Crystal, System, Functional, Remark, Bader charge of the attacked Si [e], Bader charge of the molecule's O [e]
"hydrogenated amorphous silicon, with 10% H (modelled as H12Si108)", "reaction Si-H + CH3OH → Si-OCH3 + H2 of one molecule with one Si-H bond, at one 1.5 Å bond picked for a low transition state, with the attacked Si bonded to H at 1.50, Si at 2.35, Si at 2.45 and Si at 2.49 Å, and the leaving H to 1 Si, in the product", r2SCAN+rVV10, a learned potential made the glass, 0.83, -1.39